Relaxed structures from a DFT study of the aqueous cleavage of the Si-O bond of SiF3-OSiH3 (a cluster model of SiO2) by H2O2 (keeping its O-O bond); 3 further explicit waters

They can include metastable forms and fragments. Learned potentials proposed many of the starting structures.

The reactants' complex (3 F, 11 H, 6 O and 2 Si atoms, singlet), relaxed in B3LYP-D4 in a continuum of water:
22
pbc="F F F"
F -0.975 0.16 -1.513
Si 0.348 -0.421 -2.168
F 0.266 -2.004 -2.246
F 0.21 0.023 -3.698
O 1.697 0.191 -1.628
Si 3.125 0.344 -0.796
O 0.413 -1.388 0.365
O 0.84 -0.508 1.42
O -0.486 1.844 0.965
O -2.945 0.593 1.363
O -2.072 -1.975 1.092
H 2.972 1.417 0.206
H 3.471 -0.946 -0.164
H 4.157 0.718 -1.789
H -0.503 -1.67 0.661
H 0.382 0.348 1.216
H -0.354 2.24 0.088
H -0.256 2.544 1.596
H -2.126 1.11 1.189
H -3.563 0.854 0.664
H -2.143 -2.405 1.957
H -2.454 -1.068 1.217

The products' complex (3 F, 11 H, 6 O and 2 Si atoms, singlet), relaxed in B3LYP-D4 in a continuum of water:
22
pbc="F F F"
F 0.681 1.292 -3.172
Si 0.808 0.325 -1.866
F -0.675 0.837 -1.284
F 2.27 -0.306 -2.466
O 0.146 1.173 1.7
Si -1.064 2.325 1.641
O 0.087 -1.232 -1.926
O 0.84 -2.384 -2.364
O -1.383 -2.17 0.138
O 1.56 0.933 -0.508
O -0.354 -1.281 2.201
H -2.333 1.727 1.166
H -0.648 3.427 0.743
H -1.248 2.822 3.023
H 0.725 1.102 0.885
H 1.715 -2.002 -2.586
H -0.896 -1.807 -0.646
H -2.297 -1.851 0.054
H 2.516 0.79 -0.438
H -0.801 -1.673 1.299
H -0.129 -0.29 2.04
H 0.481 -1.756 2.365

An intermediate (3 F, 11 H, 6 O and 2 Si atoms, singlet), relaxed in B3LYP-D4 in a continuum of water:
22
pbc="F F F"
F -1.568 1.849 1.792
Si -0.216 1.503 0.811
F 0.561 2.793 1.448
F 1.144 1.211 -0.184
O 0 0.02 1.546
Si -0.785 -0.693 2.831
O -0.259 0.561 -2.788
O 0.969 1.31 -2.873
O 1.381 -1.845 0.098
O 0.451 -1.824 -2.193
O -1.14 1.663 -0.577
H -2.208 -0.945 2.51
H -0.095 -1.984 3.054
H -0.674 0.145 4.046
H 0.97 -1.111 0.62
H 1.286 1.294 -1.939
H 0.128 -0.874 -2.428
H 2.334 -1.66 0.08
H -0.736 0.987 -2.009
H 0.855 -1.829 -1.194
H -0.319 -2.419 -2.221
H -2.08 1.846 -0.431

An intermediate (3 F, 11 H, 6 O and 2 Si atoms, singlet), relaxed in B3LYP-D4 in a continuum of water:
22
pbc="F F F"
F -1.171 0.028 2.645
Si 0.051 0.353 1.548
F 0.594 1.572 2.485
F 1.179 0.826 0.344
O 0.721 -1.135 1.711
Si 1.938 -2.027 1.042
O 2.507 0.377 -1.974
O 1.46 -0.235 -2.744
O -0.841 1.119 -2.052
O -1.165 0.649 0.373
O -3.663 0.344 0.784
H 1.943 -3.339 1.729
H 1.696 -2.229 -0.408
H 3.248 -1.36 1.235
H -0.039 0.631 -2.362
H -3.992 0.894 1.514
H -0.657 2.057 -2.224
H 1.47 -1.165 -2.446
H -2.168 0.531 0.569
H -0.989 0.877 -0.644
H 2.049 0.603 -1.132
H -4.173 0.628 0.007

An intermediate (3 F, 11 H, 6 O and 2 Si atoms, singlet), relaxed in B3LYP-D4 in a continuum of water:
22
pbc="F F F"
F 2.21 0.96 2.109
Si 1.059 1.157 0.927
F -0.067 0.348 1.76
F 1.016 2.761 1.11
O 1.903 0.436 -0.261
Si 3.334 -0.353 -0.525
O -1.502 1.956 -0.078
O -0.237 1.401 -0.453
O -0.721 -0.413 -2.038
O -1.827 -2.165 -0.379
O -2.918 -0.052 1.055
H 3.438 -1.529 0.371
H 3.326 -0.793 -1.938
H 4.471 0.566 -0.287
H -1.983 1.2 0.366
H -0.427 0.598 -1.164
H 0.098 -0.751 -2.433
H -1.087 -1.154 -1.471
H -2.237 -1.495 0.218
H -1.177 -2.629 0.17
H -3.875 0.047 0.923
H -2.798 -0.094 2.018

An intermediate (3 F, 11 H, 6 O and 2 Si atoms, singlet), relaxed in B3LYP-D4 in a continuum of water:
22
pbc="F F F"
F 0.227 -2.056 0.033
Si -0.051 -0.768 -0.982
F 1.241 -1.08 -1.978
F -1.146 -1.617 -1.904
O -0.448 0.751 -1.641
Si -0.022 1.544 -3.019
O -2.35 0.724 0.074
O -1.537 -0.44 0.303
O 1.704 -0.749 2.582
O 1.081 0.182 0.199
O -0.999 -0.278 2.76
H -0.883 2.746 -3.116
H 1.4 1.963 -2.967
H -0.231 0.69 -4.215
H -1.294 -0.378 1.318
H -1.491 -0.945 3.264
H 1.351 -0.189 1.093
H 2.042 -1.659 2.606
H -1.82 1.148 -0.649
H 0.932 1.138 0.282
H 2.34 -0.219 3.091
H -0.046 -0.507 2.868

An intermediate (3 F, 11 H, 6 O and 2 Si atoms, singlet), relaxed in B3LYP-D4 in a continuum of water:
22
pbc="F F F"
F -1.697 -1.126 -2.483
Si -0.728 -1.248 -1.106
F -0.942 -2.864 -1.075
F -1.818 -0.394 -0.245
O 0.561 -0.538 -1.842
Si 0.923 0.112 -3.316
O -0.267 -1.897 1.514
O 0.354 -1.355 0.333
O -1.454 0.255 2.759
O 1.886 0.482 0.973
O 0.293 2.177 1.924
H 0.013 1.239 -3.631
H 0.829 -0.917 -4.379
H 2.316 0.611 -3.234
H -0.702 -1.109 1.932
H 1.244 -0.318 0.678
H -1.489 0.163 3.725
H -2.379 0.363 2.482
H 2.336 0.812 0.175
H 1.261 1.245 1.332
H -0.116 2.733 1.241
H -0.424 1.573 2.243

An intermediate (3 F, 11 H, 6 O and 2 Si atoms, singlet), relaxed in B3LYP-D4 in a continuum of water:
22
pbc="F F F"
F 0.665 -1.636 0.901
Si 0.42 -0.582 -0.374
F 1.799 -1.12 -1.157
F 1.237 0.693 0.374
O -0.128 0.318 -1.712
Si 0.537 0.76 -3.148
O -1.897 0.932 0.013
O -1.148 -0.211 0.491
O 1.271 1.034 3.076
O -0.515 -2.132 -1.203
O -1.106 0.155 2.922
H -0.417 1.685 -3.807
H 1.832 1.459 -2.953
H 0.752 -0.418 -4.025
H -1.137 -0.044 1.855
H -1.194 -0.691 3.397
H -1.309 -1.905 -1.717
H 1.428 1.006 2.107
H -1.495 1.037 -0.885
H -0.776 -2.835 -0.583
H 1.338 1.97 3.325
H -0.155 0.524 3.102

An intermediate (3 F, 11 H, 6 O and 2 Si atoms, singlet), relaxed in B3LYP-D4 in a continuum of water:
22
pbc="F F F"
F -1.882 0.999 -1.86
Si -0.395 1.144 -1.123
F 0.001 2.565 -1.894
F 0.369 0.165 -2.231
O -0.765 -0.446 -0.145
Si -1.573 -0.507 1.351
O -0.375 2.751 1.083
O -1.221 1.95 0.232
O 1.22 1.225 -0.211
O 0.498 -2.611 -0.836
O 2.415 -0.97 0.391
H -2.963 -0.044 1.199
H -0.827 0.237 2.382
H -1.554 -1.954 1.671
H -0.498 3.649 0.724
H -0.34 -1.302 -0.48
H 1.685 0.357 0.071
H 1.145 1.827 0.56
H 0.171 -3.443 -0.458
H 0.602 -2.775 -1.788
H 2.437 -1.136 1.347
H 1.85 -1.681 0.016

An intermediate (3 F, 11 H, 6 O and 2 Si atoms, singlet), relaxed in B3LYP-D4 in a continuum of water:
22
pbc="F F F"
F -1.297 -1.722 2.35
Si -1.009 -1 0.881
F -1.551 0.485 1.393
F -2.448 -1.462 0.202
O -0.482 -0.125 -0.686
Si 0.223 -0.86 -2.056
O 1.859 -1.143 1.624
O 0.715 -0.274 1.701
O 1.569 1.913 0.705
O -0.034 -2.268 0.277
O -0.728 2.447 -0.782
H -0.619 -1.977 -2.514
H 1.61 -1.264 -1.769
H 0.211 0.237 -3.05
H 1.056 0.615 1.296
H -0.704 2.848 -1.667
H -0.656 0.876 -0.737
H 0.818 2.303 0.205
H 1.482 -1.846 1.03
H -0.296 -3.159 0.55
H 1.792 2.558 1.393
H -1.512 2.817 -0.345
